DFT results

r²SCAN-D4/SMD//B3LYP-D4 predicts that the aqueous cleavage of the Si-O bond of Si(CH3)2-O in the ring Si(CH3)2O(SiH2O) (a cluster model of a low-k organosilicate) by HF with H3O⁺ (microsolvated by 3 additional H2O, c(preassociated etchant) = 1 mol/L, associative path) (remark: this method missed its lab check; the change with temperature is unreliable) has a log₁₀(k_TST/s⁻¹) per bond (80 °C, [preassociated etchant] = 1 M) of 5.8.

PBEsol ΔSCF on r²SCAN+rVV10 geometries predicts that a surface Cu atom (bonded to O, and to O of the adsorbate; 0.6 Å below the adsorbate-free surface's top heavy atom) beside reacted CF3COOH (split into C2F3O2 (on Cu) and H (on O)) on clean (111) surface of Cu2O (surface concentration Γ = 0.81 nm⁻²) (remark: its lab check passed, but had no case like this; another termination may be more stable; the surface is metastable, as it has a lower form; includes a rearrangement of the slab; its calibration, in a metal, may not carry over; other products may be lower; less sure for a transition metal in a compound) has a Cu 2p3/2 binding energy (referenced to the vacuum level of the adsorbate-free surface, calibrated to one measured line) of 937.60 eV.

hybrid DFT (HSE06) predicts that a substitutional Hg impurity at the Mg site in MgO (magnesium oxide) (charge -1, spin 1/2, about Oh symmetry, nucleus: O with 5 Mg at 1.93 to 2.12 Å and 1 Hg at 2.36 Å, 2.36 Å from the atom with the most spin, mean of 6 alike) has a p-orbital spin population in the atom's PAW sphere of 0.059 electrons.

r²SCAN+rVV10 gives the reaction As-Se + HCl → As-Cl + H-Se of one molecule with one As-Se bond in amorphous As2Se3 network (at the TS for cleavage of one typical As–Se bond (length 2.41 Å, As–Se–As angle 93°, As center bound to 3 Se, departing Se to 2 As)) (remark: a learned potential made the glass; the highest of 2 saddles) a net atomic charge on the attacked As (Bader) of 0.54 e, a Bader effective charge of the departing Se atom of -0.23 e, a QTAIM charge of the molecule's Cl atom of -0.54 e and an AIM charge on the hydrogen atom being transferred of 0.24 e.

rev-vdW-DF2 with spin-orbit coupling gives PtSSe on GaS with the S plane at the interface (S-Pt-Se upward), AbbA BaC stacking (atomic planes listed from the bottom, A/B/C for anions, layers strained to share one in-plane unit cell) (remark: not checked against measurements) a VBM relative to the vacuum level above (at 0.25 of the way from Γ to K) of -5.380 eV, a layer 1 character of the valence-band maximum (bottom layer = 1) of 38 %, a layer 2 character of the valence-band maximum (bottom layer = 1) of 62 %, a CB edge position (0.76 of the way from the zone centre to K) vs. top vacuum level of -4.324 eV, a projected weight of the lowest-energy conduction band state on layer 1 from the bottom of 1 % and a projected weight of the lowest-energy conduction band state on layer 2 from the bottom of 99 %.

DFT (r2SCAN) gives La on Al's site next to Zn on Al's site in α-Al2O3 in R-3c (in its lowest form at each charge) (remark: the supercell may bias an open shell's anisotropy; not checked against measurements) a slope of the defect formation energy versus biaxial strain in the (001) plane (tensile positive) for charge state 0 of -695 meV/%, a rate of change of the formation energy with uniaxial-stress tensile strain along [100], q = 0, lowest value over orientations of -294 meV/% and a dE_f/dε for uniaxial stress ∥ [100] (ε > 0 in tension, q = 0, max. over orientations) of -211 meV/%.

DD-r²SCAN predicts that a substitutional Sn impurity at the Ga site neighboring the H interstitial in GaN (gallium nitride) (overall spin moment 1 μB when the defect charge is +1, 0 μB when it is 0, metastable arrangement when it is 0) (remark: one charge is never the lowest (negative U); such values missed their lab check) has an emission bandwidth at 0 K for hole capture by a center of charge 0 of 0.44 eV.

PBE0-D3(BJ) on r²SCAN+rVV10 geometries predicts that the reaction Al-N + H2 → Al-H + H-N of one molecule with one Al-N bond in amorphous Al3O3N network (at one bond of length 1.92 Å chosen for a low saddle-point energy, nearest neighbours 1 O and 3 N for the attacked Al and 4 Al for the leaving N (at 101°, 106° and 133° relative to the bond)) (remark: not checked against measurements; a learned potential made the glass; the search is unsure in glasses with a metal) has a relative energy ΔE of the reactant complex (free gas + empty glass = 0) of 0.55 eV.

r²SCAN+rVV10 predicts that a 6-atom manganese nucleus on the clean TiC(100) surface (most stable horizontal arrangement) has a smallest Mn-Mn separation within the cluster of 2.47 Å, a shortest distance to a surface C atom of 1.89 Å, a Q_Bader of the cluster of 1.72 e, a cluster net spin magnetic moment from Hirshfeld analysis of 9.2 Bohr magnetons and an adhesion energy of the cluster to the support, without cluster relaxation energy (positive = attractive) of 11.69 eV.

RPBE on r²SCAN geometries gives one impact of a neutral 50 eV Ar atom on β-Si3N4(0001) with OH and NH coverages of 6.0 and 6.0 nm⁻² (incident along the normal, aimed at a point 0.1 Å from the highest Si atom, on a line that passes 0.96 Å from O 1.2 Å above the top and 1.84 Å from H 1.1 Å above the top, slab at 0 K, at the moment of the greatest force on the projectile) (remark: not checked against measurements; one trajectory, not a mean) a potential energy referenced to the undisturbed surface and a distant projectile of 22.36 eV.

PBE0-D3(BJ)//ωB97X-D3(BJ) predicts that the reactant complex of the gas-phase reaction Hf(CH3O)3Cp + SiH(OSiH3)3 → HfH(CH3O)3 + Si(OSiH3)3(cyclo[CHCHCHCHCH]) (singlet; second reactant: a molecular model of a hydride; surface modeled: silica) (remark: not checked against measurements) has a relative enthalpy ΔH at 298 K (isolated reactants taken as zero) of -48.3 kJ mol⁻¹.

BEEF-vdW on rev-vdW-DF2 geometries gives an ordered monolayer of the thiol C11H24OS (R-SH → RS* + ½ H2, R = 11-hydroxyundecyl) on bare Au(111) (4.58 molecules per nm², 1 per cell) (remark: not checked against measurements; without the herringbone reconstruction) a work function of the bare surface of 5.34 eV.

r²SCAN on r²SCAN+rVV10 geometries gives a C atom (in a molecule with no bond to the surface; bonded to 3 H and C) of intact adsorbed Si(nPr)(OMe)3 on α-cristobalite SiO2(101) surface with 2.4 OSi(CH3)3 and 2.4 OH groups per nm² (surface concentration Γ = 0.61 nm⁻²) (remark: one of several forms of this termination) an initial-state Bader charge of C (no core hole) of 0.07 e, a C Bader charge (core-hole state, incl. hole charge) of -1.09 e and an adsorbate Bader electron gain in the core-hole state (overstates charge transfer) of 0.04.

HSE06 on r²SCAN geometries gives an O atom (bonded to 3 In and 1 Ga; 2.89 Å from the defect) at interstitial H (charge -1; as H on metal; nearest metals Ga at 1.6 Å, In at 2.1 Å, In at 2.9 Å, Zn at 3.4 Å and Ga at 3.7 Å) in amorphous In-Ga-Zn oxide (In:Ga:Zn = 2:1:3) (remark: such values missed their lab check; a learned potential made the glass; usually not the lowest form at this charge; includes a lasting rearrangement of the glass) an oxygen-17 quadrupolar coupling C_Q of 3.49 MHz.

PBEsol + non-self-consistent spin-orbit coupling on rescaled r²SCAN geometries predicts that Nb3Al (triniobium aluminide) in Pm-3n, no. 223 (remark: not checked against measurements) has a bulk ballistic conductance per unit area along [100] at 300 K of 0.904 ×10¹⁵ S/m².

optB88-vdW on rev-vdW-DF2 geometries predicts that an ordered monolayer of the carboxylic acid C9H18O2 (R-COOH → RCOO* + ½ H2, R = octyl) on bare θ-TaN(0001), Ta termination (surface density 3.84 molecules per nm², 2 in each cell) (remark: not checked against measurements; the uncoated surface has a lower, rebuilt form; a carboxylate has bent over, and binds through its carbon too) has an energy change per molecule on reaction of the gas with the uncoated surface (negative if energy is released) of -4.10 eV.

DFT (r2SCAN) gives an In atom (bonded to 4 O; 3.52 Å from the defect) at interstitial H (charge +1; as a hydroxyl; nearest metals Ga at 2.5 Å, Ga at 2.6 Å, In at 2.8 Å, Ga at 2.8 Å and Ga at 2.8 Å) in non-crystalline In-Ga oxide of metal composition In:Ga = 1:5 (remark: such values missed their lab check, which had only other elements; a learned potential made the glass; includes a lasting rearrangement of the glass; the sign means little, as η is near 1) a C_Q(¹¹⁵In) of 231 MHz and a η_Q of 0.96.

optB88-vdW//rev-vdW-DF2 gives Al(CH3CH(CH2)CH3)(EtCp) adsorbed on Al-terminated Ni2Al3(10-11) (remark: the same calculation in rev-vdW-DF2 missed its lab check; an adsorbate's ring lies on the surface, and has nearly left its metal) an E_f [reference phases: Al(s), CH4(g), H2(g)] of 7.61 eV.

hybrid DFT (HSE06) gives a substitutional Sc impurity at the Y site in trigonal yttrium oxyfluoride (remark: less sure for a partly filled d or f shell; the carriers may be the host's own; a charge may not be stable; the host's gap may be too narrow) a triple donor level (+3/+2) above E_v of 0.30 eV and a triple donor level (+3/+2) below E_c of 6.33 eV.

HSE06 ΔSCF on r²SCAN+rVV10 geometries predicts that a C atom (bonded to 3 H and Si; C-Si 1.88 Å; one of 2 alike) of intact adsorbed SiMe3(NMe2) on bare bixbyite In2O3(111) (coverage 0.56 per nm²) (remark: its lab check passed, but had no case like this) has a C 1s binding energy (referenced to the vacuum level of the adsorbate-free surface, calibrated to one measured line) of 289.88 eV.

HSE06 + one-dimensional multiphonon theory gives a substitutional N impurity at the O site neighboring the H interstitial in ZnO (zinc oxide) (overall spin moment 1 μB when the defect charge is +1, 0 μB when it is 0, metastable arrangement when it is 0) (remark: the carrier changes its orbital on the way; one vibration describes it poorly; from an extrapolated curve; near or past the s-wave limit, so it only shows fast capture; such values missed their lab check badly, and real capture can be far faster) a hole trapping cross-section at 300 K, direct multiphonon mechanism, trap charge 0 before capture of 4.7e-14 cm², a hole trapping cross-section at 150 K, direct multiphonon mechanism, trap charge 0 before capture of 5.7e-14 cm², a hole trapping cross-section at 450 K, direct multiphonon mechanism, trap charge 0 before capture of 4.2e-14 cm², a direct multiphonon hole capture coefficient at 300 K for the defect in charge state 0 of 4.2e-07 cm³/s and an E_a of the hole-capture cross-section σ_p(T) around 300 K (initial charge state q = 0) of -0.01 eV.

DFT (r2SCAN) predicts that an O atom (bonded to 3 In; 2.70 Å from the defect) at an O vacancy holding two H (charge 0; as two H on metals; the missing O was bonded to 3 In; nearest metals In at 1.8 Å, In at 2.2 Å, In at 2.3 Å, In at 3.1 Å and In at 3.3 Å) in amorphous In-Zn oxide (In:Zn = 5:1) (remark: such values missed their lab check; a learned potential made the glass; includes a lasting rearrangement of the glass) has an oxygen-17 quadrupolar coupling C_Q of 4.92 MHz and a η_Q of 0.32.

rev-vdW-DF2//r²SCAN+rVV10 gives the etch step HF(g) → F (on 1 Ta) + H (on 1 C) (HF breaking its H-F bond) on clean (100) surface of TaC (cell area 1.29 nm²) (remark: not checked against measurements) an activation energy E_a, referenced to the adsorbed state of 0.06 eV, a transition state energy with respect to the separated reactants of -0.37 eV and a backward reaction barrier of 0.82 eV.

HSE06 on r²SCAN geometries gives the nearest metal to an H on metal at an O vacancy holding two H (charge 0) in amorphous In-Ga-Zn-O (In:Ga:Zn = 5:1:6) (remark: such values missed their lab check, which had only other elements; a learned potential made the glass; most sites include a lasting rearrangement of the glass) a mean abs(C_Q) of ¹¹⁵In over 4 sites where the atom is In of 218 MHz, a ¹¹⁵In C_Q magnitude (min. of 4 In sites) of 156 MHz, an unsigned quadrupolar coupling C_Q of the ¹¹⁵In nucleus, greatest value among 4 sites where the species is In of 351 MHz and a 1σ width of the distribution of indium-115 quadrupolar coupling (C_Q) magnitudes over 4 In sites of 90 MHz.